Q: What does HSE06 give for Ba2SrMgSe2S2 in Pm (1 + 1 superlattice)?
A: The mass density is 4.344 g/cm^3, the mean distance to the closest neighbouring atom is 2.949 Å, the lattice parameter along the a axis is 7.523 Å, the lattice constant b is 4.353 Å, the unit cell dimension c is 7.534 Å and the ∠(a, c) of the conventional cell is 109.4 deg.

Task: estimate the HSE06 result for Hf3Zr3Ru4Ir2 in Pmma (2 + 2 superlattice).
Answer: volume per atom 17.2 Å^3/atom

Q: What does r2SCAN give for Sc2BiSb in P3m1, #156 (SL with (m, n) = (2, 2))?
A: The density of states within about 0.4 eV of the Fermi energy is 0.213 states/eV per atom.

Q: What does r2SCAN give for HfBiSb in Pma2, #28 (SL with (m, n) = (2, 2))?
A: The volume per atom is 25.7 Å^3/atom.